First-principles data

transition-state theory on HSE06-D3(BJ)//r2SCAN+rVV10 predicts that the reaction CH(CH3)2* → H* + C3H6(g) (β-hydride elimination; the group's β H atom goes to a surface Si atom that is two bonds from its site) at the two atoms of one dimer (Si-CH(CH3)2 and Si-H) on otherwise clean silicon (001)-(2×1) surface (cell cross-section 2.36 nm² parallel to the surface) (remark: not checked against measurements; a state with two lone dangling bonds may have a lower, spin-polarized form) has a log10 of the rate constant of crossing the barrier in s⁻¹ (400 °C) of -0.4, a log10 of the rate constant of crossing the barrier in s⁻¹ (600 °C) of 2.8, a log10 of the rate constant of crossing the barrier in s⁻¹ (800 °C) of 4.8 and a log10 of the rate constant of crossing the barrier in s⁻¹ (1000 °C) of 6.2. transition-state theory on HSE06-D3(BJ)//r2SCAN+rVV10 gives the etch step (*O)3Si(CH3) + HF(g) + H2O(g) → (*O)3SiF + CH4(g) + H2O(g) (HF replacing CH3, with H2O as the proton's relay) on a-SiO2 with a surface Si-CH3 concentration of 4.1 × 10¹⁴ cm⁻² (initial coordination shell of the reacting Si: 3 O at 1.61, 1.64 and 1.66 Å plus 1 C at 1.84 Å, scissile bond 1.84 Å, supercell area 1.45 nm²) (remark: r2SCAN+rVV10 missed its lab check on barriers; a lower path may exist; may include the release of crowding strain; one patch of a glass that a learned potential made; one site of one small amorphous model) a log10 of the rate constant of crossing the barrier in s⁻¹ (from the adsorbed state, 25 °C) of -29.5, a log10 of the rate constant of crossing the barrier in s⁻¹ (from the adsorbed state, 250 °C) of -11.9 and a log10 of the rate constant of crossing the barrier in s⁻¹ (from the adsorbed state, 600 °C) of -2.6.